Simulation summary

r²SCAN run on As1 Cu1 Mg1 (Cmmm, no. 65) finished: formation energy from the elements = -0.35 eV/atom
r²SCAN run on LiCdF3 (R3c) finished: formation energy from the elements = -2.72 eV/atom
r²SCAN run on Hf4 O13 Ta2 (Ima2, no. 46) finished: net magnetic moment μ = 0.00 μB per atom
r²SCAN run on BaRuZnSb2 (P4/nmm) finished: net magnetic moment μ = 0.00 μB per atom
r²SCAN run on Co1 Ir1 Os1 (Ama2, no. 40) finished: cell volume per atom = 13.0 Å³ per atom
HSEsol run on As1 Be1 Na1 (P4/nmm, no. 129) finished: calculated smallest direct band-gap energy Eg,dir = 1.98 eV, ρ_calc = 3.49 g/cm³, formation energy with respect to competing phases = -105 meV per atom [experimental value: As1 Be1 Na1 (Ni2In type, P63/mmc): density 3.16 g/cm³ (directly measured density)]
GGA-PBE run on pašavaite (Pd3Pb2Te2) finished: formation energy from the elements = -0.37 eV/atom
HSE run on F6 Mg1 Sn2 (Pa-3, no. 205) finished: calculated smallest direct band-gap energy Eg,dir = 5.30 eV
HSE run on Li1 Rb1 S4 Sc2 (R-3m, no. 166) finished: calculated smallest direct band-gap energy Eg,dir = 3.70 eV
r²SCAN run on MgHf3Re2 (P4/mmm) finished: bulk modulus B0 = 115 GPa
r2SCAN+rVV10 run on scacchite (MnCl2) (R-3m) finished: formation energy from the elements = -1.67 eV/atom [experimental value: formation enthalpy -481 kJ/mol (trigonal, 298 K)]
r2SCAN+rVV10 run on Br2 Cs1 F1 (Cm, no. 8) finished: formation energy from the elements = -1.48 eV/atom
r2SCAN+U run on Y2Cr3O12 (I-4), no spin finished: calculated smallest direct band-gap energy Eg,dir = 2.82 eV
r2SCAN+rVV10 run on H2 Nb1 O6 U1 (Pc, no. 7) finished: ρ_calc = 5.92 g/cm³, formation energy with respect to competing phases = 33 meV per atom, cohesive energy = 6.00 eV/atom
r2SCAN+U run on infinite-layer LaNiO2 finished: maximum atomic magnetic moment μ_max = 1.07 μB, magnetic polarization J = 0.00 T, abs(P(EF)) = 0.0 %, energy of the lowest non-ferromagnetic order relative to the ferromagnetic state = -50 meV per magnetic atom
r2SCAN+U run on Rb2MnO4 (rubidium manganate) (C2/m, no. 12) finished: calculated band gap = 0.44 eV